Compound, Space group, System, Theory, Ionization potential (IP) [eV]
(11-20) Al₃GaInP₅ surface, R3m, 5.9 Å film, GGA-PBEsol, 5.56
(010) Ga₂InAs₂Sb surface, Cm, 8.4 Å film, r²SCAN, 5.07
(110) AlNaF₄ surface, Cmcm, 7.1 Å film, vdW-DF-cx, 8.07
Sr₂SbBr, -, "(001) film, about 10 Å thick ({100} on the underlying cubic axes)", r²SCAN, 3.95
(11-20) ZrBaP₂ surface, R-3m, 7.8 Å film, GGA-PBEsol, 3.38
(010) ZnMgS₂ surface, Pmc2₁, 13.5 Å film, PBEsol+D3, 6.10
HfSSe, P2₁/m, "sheet, 1 layer", HSEsol, 6.37
(110) RhLiNa₂H₆ surface, Fm-3m, 10.2 Å film, LAK, 5.72